Simulation summary

[TASK] Li3BeF5 in P-421m: theoretical offset of the lowest direct gap above the band gap from the TASK meta-GGA = 0.02 eV
[TASK] Na3Mg2SbO6 in C2/m: theoretical offset of the lowest direct gap above the band gap from the TASK meta-GGA = 0.19 eV
[TASK] AgHgAsSe3 in Cc: theoretical offset of the lowest direct gap above the band gap from the TASK meta-GGA = 0.11 eV
[TASK] AgInGeS4 in I-4: theoretical offset of the lowest direct gap above the band gap from the TASK meta-GGA = 0.05 eV